{"compound": "gas-phase reaction [AgCl]2 → 2 AgCl", "method": "a collision-limit estimate on ωB97M(2)//PBE0-D3(BJ)", "remark": "not checked against measurements", "log10 of an upper bound on the high-pressure rate constant in s⁻¹ at 200 °C": -3.7, "log10 of an upper bound on the high-pressure rate constant in s⁻¹ at 300 °C": -0.2, "log10 of an upper bound on the high-pressure rate constant in s⁻¹ at 400 °C": 2.3}
{"compound": "the gas-phase reaction BiH2(OSiMe3) → BiH2 + OSiMe3", "method": "a collision-limit estimate on ωB97M(2)//PBE0-D3(BJ)", "remark": "not checked against measurements", "log10 of an upper bound on the high-pressure rate constant in s⁻¹ at 200 °C": -15.0, "log10 of an upper bound on the high-pressure rate constant in s⁻¹ at 300 °C": -9.2, "log10 of an upper bound on the high-pressure rate constant in s⁻¹ at 400 °C": -5.1}
{"compound": "gas-phase reaction SiH3(NSi2H6) → SiH3 + NSi2H6", "system": "NSi2H6: disilylamido", "method": "a collision-limit estimate on ωB97M(2)//PBE0-D3(BJ)", "remark": "not checked against measurements", "log10 of an upper bound on the high-pressure rate constant in s⁻¹ at 200 °C": -31.7, "log10 of an upper bound on the high-pressure rate constant in s⁻¹ at 300 °C": -22.9, "log10 of an upper bound on the high-pressure rate constant in s⁻¹ at 400 °C": -16.7}
{"compound": "gas-phase reaction Ga(iPr)3 → Ga(iPr)2 + iPr", "method": "a collision-limit estimate on r2SCAN-D4//PBE0-D3(BJ)", "remark": "not checked against measurements", "log10 of an upper bound on the high-pressure rate constant in s⁻¹ at 200 °C": -5.8, "log10 of an upper bound on the high-pressure rate constant in s⁻¹ at 300 °C": -1.1, "log10 of an upper bound on the high-pressure rate constant in s⁻¹ at 400 °C": 2.1}